DFT results

According to B2GP-PLYP-D3(BJ)//ωB97X-D3(BJ), the gas-phase dissociation Mo(iPrCp)H → Mo(iPrCp) + H (remark: not checked against measurements; a ground state's spin is unsure) has a dissociation energy at 0 K of 3.25 eV.
At the DFT-r2SCAN level, a free-standing (110) nanofilm (thickness 2.95 nm) of RuAl (Pm-3m, no. 221) (14 atomic planes, ordered array of 7.9 F adatoms per nm² on the upper surface, at 300 K, current flow in the [001] direction, resolved by projecting onto atom-centered spheres) (remark: magnetic here, unlike the bulk, perhaps spuriously; functionals differ widely on its moments) shows a ballistic conductance projected onto layer 12 from the top (Al + Ru), normalized to the total of 6.8 %, a ballistic conductance projected onto layer 13 from the top (Al + Ru), normalized to the total of 6.8 % and a ballistic conductance projected onto layer 14 from the top (Al + Ru), normalized to the total of 7.5 %.
At the PBEsol on r2SCAN geometries level, an extra Cu atom in amorphous ZrSiO4 (Fermi level at mid-gap) (remark: not checked against measurements; a learned potential made the glass) shows a lowest-energy charge state of 1 e.
According to DFT-PBEsol, wurtzite-structure AlN with 25% of its cation sites occupied by Sc ((0001) layer biaxially strained by +1%, one Al36Sc12N48 quasirandom cell, no configurational averaging) (remark: not checked against measurements) has an ε⊥^S (static, E ⊥ c) of 9.72 and a static dielectric tensor component ε33 at fixed strain of 13.58.
According to r2SCAN-D4//ωB97X-D3(BJ), the gas-phase dissociative electron attachment e⁻ + SiH3Et → SiH3 + C2H5⁻ (remark: not checked against measurements) has a thermodynamic energy threshold E_thr at 0 K of 3.67 eV.
According to RPBE on r2SCAN geometries, vacancy-mediated migration of Si in TaN (P-6m2, no. 187) (on the N sublattice, in a pair with one N vacancy) (remark: not checked against measurements; may not be converged with the cell's size) has an Eb(solute–vacancy), with Eb > 0 for attraction of 0.49 eV.
According to r2SCAN+rVV10, Zr(NMe2)4 adsorbed on amorphous HfO2 with 6.7 OH per nm² (coverage 0.84 per nm², intact) (remark: one small patch, and a learned potential made the glass; at best metastable, as a reacted form is lower in r2SCAN+rVV10; a bond of the surface opens) has a surface preparation energy (distortion to the adsorption geometry) of 1.00 eV, a deformation energy of the adsorbate of 1.06 eV, an adsorbate-surface interaction energy relative to the deformed fragments of -4.22 eV and a non-local van der Waals contribution to the adsorption energy of -0.69 eV.
At the ωB97M-V//ωB97X-D3(BJ) level, the gas-phase reaction between MoF6 and atomic H yielding MoF5 and HF by abstraction (remark: this method missed its lab check on activation energies) shows an enthalpy of activation at 298 K (doublet pathway, from separated reactants) of 35.1 kJ mol⁻¹.
At the optB88-vdW//r2SCAN+rVV10 level, the reaction O-H* + Ru(cymene)(chd) → O-Ru(cymene)(chd·H)* (Ru(cymene)(chd) = (1,3-cyclohexadiene)(p-cymene)ruthenium) at a full inhibitor layer of (dimethylamino)trimethylsilane (bound by SiMe3(NMe2) + H* → SiC3H9* + C2H7N; 0.7 per nm²) on methylated amorphous SiO2 with 2.8 Si-CH3/nm² and 1.4 OH/nm² (model of SiOCH) (lateral cell area: 1.45 nm²) (remark: not checked against measurements; from a constrained structure, not a true saddle; one patch of a glass that a learned potential made; the slab may have a lower form) shows a TS energy relative to separated reactants of 0.46 eV, an activation energy Ea referenced to the adsorbed state of 1.57 eV and an ETS(inhibited) − ETS(uninhibited), each at its best site of 0.74 eV.
At the DFT-r2SCAN level, GaAs:Si (F-43m, N_Si = 8.1×10²⁰ cm⁻³, 3.7% of As sites) (periodically doped with neutral impurities, r2SCAN cell parameters from before doping, excluding SOC) (remark: not checked against measurements) shows a cell volume times rms matrix element of the dopant potential between valence states separated by 0.64 Å⁻¹ and lying 0.34 eV from the band edge of 47 eV Å³.
According to LAK on r2SCAN geometries, a Zn atom (neighbours O at 1.90, 1.93, 2.01 and 2.11 Å; nearest metal Zn at 2.87 Å; 5.01 Å from the defect) at an O vacancy (charge +1; the missing O was bonded to 1 Ga and 3 Zn; nearest metals Ga at 1.8 Å, Zn at 2.3 Å, Zn at 2.3 Å, Zn at 2.4 Å and Zn at 3.5 Å) in amorphous oxide of Ga and Zn in the atomic ratio 1:5 (remark: a learned potential made the glass; this form is never the stable one in HSE06) has a Ns↑ − Ns↓ in the atom's PAW sphere of 0.003 electrons, a p contribution to the atom's net spin in its projector augmented-wave (PAW) sphere of 0.003 electrons and a nd↑ − nd↓ in the atom's PAW sphere of 0.002 electrons.
At the DD-PBE0 on HSE06 geometries level, the V_In defect in bixbyite In2O3 (Ia-3, no. 206) (charge +1, spin 1, on the In site with 6 O at a mean 2.19 Å, about C1 symmetry, nucleus: In with 5 O at 2.10 to 2.19 Å, 4.58 Å from the atom with the most spin, mean of 2 alike) (remark: a lower, rearranged state exists; the state is in doubt; the isotropic part lacks core polarization) shows an isotropic part of the ¹¹⁵In hyperfine interaction of -14.4 MHz and a ¹¹⁵In dipolar hyperfine coupling T (A∥ = A_iso + 2T) of 0.36 MHz.